Calculations on Sr₄MgIn₃ intermetallic [R-3m, rhombohedral] with DFT (PBEsol) yield a cell volume per atom of 33 A^3/atom. With DFT (PBEsol), we obtain for Ga₂Al₂PSbAs₂ [Pm, monoclinic] a Hill shear modulus of 39.26 GPa, a Young's modulus E in the Hill approximation of 98.88 GPa, a highest Γ-point phonon frequency of the simulation cell of 407.1 cm-1, a Ga₂Al₂PAs₃–Ga₂Al₂PSb₃ mixing energy (Pmm2 endmembers as reference) of 16.52 meV/atom, a Poisson's ratio (Voigt–Reuss–Hill average) of 0.259 and a Vickers hardness HV from an empirical formula of 5.928 GPa. With HSE06 hybrid DFT, we obtain for the (010) surface of Ca2NiWO6 [P21/c] (11.0 Å film) a valence band maximum below the vacuum level of 6.4 eV. Calculations on substitutional Y on the Yb site in YbPdCu₄ intermetallic [F-43m, cubic] (sublattice concentration 1/4) with HSE06 hybrid DFT yield a mean density of states in a window of roughly ±0.4 eV centred on EF of 0.305 states/eV per atom. With HSE06 hybrid DFT, we obtain for Pt substituting for Pd in La2Pd2Pb [P4/mbm] (1 in 12) a ΔE_sub of -0.5 eV. With DFT (PBEsol), we obtain for a (110) film of radium telluride RaTe (slab thickness of about 13 Å) an a of 5.051 angstrom, a b lattice parameter of 7.144 angstrom, a mean nearest-neighbor separation of 3.488 angstrom and a vertical distance between the top and bottom atoms of 10.03 angstrom. Calculations on Sb substituting for Bi in NiBiTe [P3m1] (1 in 9) with r2SCAN+SOC (remark: doubtful: it includes the strain energy of another functional's geometry) yield a ΔE_sub of -0.1 eV. With PET-OMat-S (machine-learned potential), we obtain for K₂Sb₂SSe₃ [P1, triclinic] a formation energy per atom of -0.7 eV/atom.